When Y<sub>2</sub>BrCl<sub>2</sub> in C2/m is calculated with r²SCAN+rVV10, the mass per unit volume is 4.12 g/cm^3 and the signed distance to the hull of all other phases (positive above) is 9 meV per atom.